compound & space group & case & functional & remark & ²⁹Si isotropic hf coupling (A_xx + A_yy + A_zz)/3 [MHz] & anisotropic ²⁹Si hyperfine constant b (A∥ = a + 2b) [MHz] \\
\hline
4H-SiC & P63mc & P on Si's site next to vanadium (V, which isn't a vacancy) on Si's site, 4H polytype, charge 0, spin 1, on the quasi-cubic site of Si and the quasi-cubic site of Si, about C1 symmetry, nucleus: Si with 4 C at 1.84 to 1.90 Å, 3.09 Å from the atom with the most spin, mean of 2 alike & DD-PBE0 on HSE06 geometries & the isotropic part lacks core polarization & -18.2 & -0.96 \\